Simulation summary

GaO (Pbca) by HSE06 hybrid DFT → volume 15 Å³ per atom
cubic scandium titanium carbide Sc6Ti21C26 (Fm-3m) by r2SCAN meta-GGA → G-modulus 159 GPa, Young's modulus E 387 GPa
cubic Co1 Sb1 Se1 (P213) by r2SCAN+rVV10 → formation energy from the elements -0.3 eV per atom
gamma-Ni31Si12, (10-12) face, no spin by r2SCAN meta-GGA → surface energy per unit area 2.2 J m-2